Calculated properties

orthorhombic Fe2Co3Si (Cmmm, no. 65)
functional: r2SCAN meta-GGA
second-order elastic constant C44: 153 GPa
second-order elastic constant C55: 152 GPa
second-order elastic constant C66: 81.0 GPa